{"formula": "NaLaScNbO6", "sg": "R3", "xc": "r2SCAN", "remark": "doubtful: the cell and its end members may not have kept one structure", "alloy formation enthalpy from the R3 parent compounds NaLa2NbO6 and NaSc2NbO6 [meV per atom]": -6.619}